DFT results

compound & system & functional & remark & core-level N 1s binding-energy shift (relative to N bonded to 3 H in gaseous NH3, after adding the adsorbate-free surface's work function) [eV] \\
\hline
clean Si-Co-Si trilayer-terminated CoSi2(111) & N atom (bonded to 3 H, and to Si of the surface) of intact adsorbed NH3, surface concentration Γ = 0.91 nm⁻² & RPBE ΔSCF on r2SCAN+rVV10 geometries & not checked against measurements & 0.75 \\